Calculated properties

crystal	space group	theory	remark	K_0 [GPa]
Sc2AsSe	P4/mmm	PBEsol	-	93
MgSnP2	I-42d	r2SCAN	-	63
ZrIrRhIn	I-4m2	MACE-MPA-0 (machine-learned potential)	-	186
TiTaNbAl	F-43m	PET-OMAD-S (machine-learned potential)	-	145
Pd4Ge	Cmmm	PBEsol	-	176
YNi3Cu2	P6/mmm	PBEsol	-	155
InGa2AlSb4	R3m	PBEsol	-	49
K2YBiSe3S	Pm	PBEsol	-	39
BaSr2Ca3Mg6	C2/m	PBEsol	-	22
CsRbNa2ZrTiO6	Amm2	HSE06	-	54
MgZr2Zn	P4/mmm	PBEsol	-	88
LaTi2Zn4	I4/mmm	PET-OMat-S (machine-learned potential)	-	73
HgBe2SSe2	P3m1	PBEsol	-	68
GeSb4Se7	P-3m1	LDA	-	51
Ga2AlBN4	P3m1	PET-OMat-S (machine-learned potential)	-	199
TaRuFeZn	F-43m	PBEsol	-	234
Ge2AlTaO6	R-3m	PBEsol	-	142
Mo4CuPt3	Amm2	PBEsol	-	284
NbAu	P4/mmm	HISS	-	201
Ti4GaN2S	P-6m2	MACE-MPA-0 (machine-learned potential)	-	169
ScTi2N2	Immm	MACE-MPA-0 (machine-learned potential)	-	153
ZnSiSe3	R-3	LDA	doubtful: it relaxed to a cell whose proportions differ from the given one's by over 8%	62
Y6In3PN2	C2/m	PBEsol	-	79
CsNaPbF6	P312	PBEsol	-	19
Ba2Zn2As2O	I4/mmm	PBEsol	-	40
Zr2AgIn	P4/mmm	PBEsol	-	111
SrSbBiO6	P312	optPBE-vdW	-	82
Au3Cu2	Immm	r2SCAN	-	153
W2SO5	P4mm	PBEsol	-	49
TaPtSi	Pnma	r2SCAN	-	240
ZrTa2Mo	P4/mmm	PET-OMat-S (machine-learned potential)	-	151
ZnCd4SSe4	Imm2	PBEsol	-	56